DFT results

InBAl2Sb2P2 (Pmm2, orthorhombic) by TPSS (remark: doubtful: it includes the strain energy of another functional's geometry) => ΔE_mix vs. Pmm2 InBAl2Sb4 and Pmm2 InBAl2P4 114.7 meV per atom